Q: What does PET-OMat-S (machine-learned potential) give for Zr3SiP [Cmcm]?
A: The lowest zone-centre optic mode frequency (negative when imaginary) is 81.44 cm^-1.

Q: What does PBEsol give for NbIr<sub>2</sub> [Fd-3m]?
A: The lowest zone-centre optic mode frequency (negative when imaginary) is -101.4 cm^-1.

Q: What does SevenNet-l3i5 (machine-learned potential) give for Zr<sub>4</sub>B<sub>2</sub>SbS [P-6m2]?
A: The lowest zone-centre optic mode frequency (negative when imaginary) is 80.41 cm^-1.

Task: estimate the SevenNet-0 (machine-learned potential) result for Fe<sub>2</sub>PdPt<sub>6</sub> [C2/m].
Answer: lowest zone-centre optic mode frequency (negative when imaginary) 48.16 cm^-1